gas-phase reaction Ga(acnac) → Ga + acnac, acnac: 4-methylamino-3-penten-2-onato by r2SCAN-D4//PBE0-D3(BJ) (remark: not checked against measurements) → bond dissociation enthalpy at 298 K 395.7 kJ/mol
gas-phase reaction AlBr3(py) → AlBr3 + pyridine, py: pyridine by r2SCAN-D4//PBE0-D3(BJ) (remark: this method missed its lab check) → bond dissociation enthalpy at 298 K 164.7 kJ/mol
gas-phase reaction TeCl(OiPr) → TeCl + OiPr by ωB97M(2)//PBE0-D3(BJ) (remark: not checked against measurements; spin-orbit coupling is treated only roughly) → bond dissociation enthalpy at 298 K 235.9 kJ/mol
gas-phase reaction SiH2(py) → SiH2 + pyridine, py: pyridine by ωB97M-V//PBE0-D3(BJ) (remark: not checked against measurements) → bond dissociation enthalpy at 298 K 124.7 kJ/mol, Gibbs energy of reaction at 298 K and 1 bar 81 kJ/mol, Gibbs energy of reaction at 500 K and 1 bar 50 kJ/mol, Gibbs energy of reaction at 700 K and 1 bar 21 kJ/mol
gas-phase reaction Zr(CH2SiMe3)Cl3 → ZrCl3 + CH2SiMe3 by PBE0-D3(BJ) (remark: not checked against measurements) → bond dissociation enthalpy at 298 K 305.0 kJ/mol, reaction entropy at 298 K and 1 bar 192 J/(mol K)
gas-phase reaction GeHMe3 → GeMe3 + H by PBE0-D3(BJ) → bond dissociation enthalpy at 298 K 344.9 kJ/mol, reaction entropy at 298 K and 1 bar 121 J/(mol K)
gas-phase reaction BCl2(NiPr2) → BCl2 + NiPr2 by ωB97M-V//PBE0-D3(BJ) (remark: not checked against measurements) → bond dissociation enthalpy at 298 K 515.0 kJ/mol, Gibbs energy of reaction at 298 K and 1 bar 454 kJ/mol, Gibbs energy of reaction at 500 K and 1 bar 411 kJ/mol, Gibbs energy of reaction at 700 K and 1 bar 370 kJ/mol
gas-phase reaction Ir(iPr-amd)(cod) → Ir(iPr-amd) + cod, cod: 1,5-cyclooctadiene, iPr-amd: N,N'-diisopropylacetamidinato by ωB97M(2)//PBE0-D3(BJ) (remark: not checked against measurements) → bond dissociation enthalpy at 298 K 500.8 kJ/mol
gas-phase reaction Co(acnac)3 → Co(acnac)2 + acnac, acnac: 4-methylamino-3-penten-2-onato by r2SCAN-D4//PBE0-D3(BJ) (remark: not checked against measurements; the functionals disagree widely; a ground state's spin is unsure) → bond dissociation enthalpy at 298 K 226.6 kJ/mol
gas-phase reaction BH2(OSiMe3) → BH2 + OSiMe3 by PBE0-D3(BJ) (remark: not checked against measurements) → bond dissociation enthalpy at 298 K 620.1 kJ/mol, reaction entropy at 298 K and 1 bar 163 J/(mol K)
gas-phase reaction TaI4 → TaI3 + I by PBE0-D3(BJ) → bond dissociation enthalpy at 298 K 301.3 kJ/mol, reaction entropy at 298 K and 1 bar 149 J/(mol K)
gas-phase reaction LaCp2Ph → LaCp2 + Ph by CCSD(T)//PBE0-D3(BJ) (remark: not checked against measurements; a large T1 diagnostic) → bond dissociation enthalpy at 298 K 335.6 kJ/mol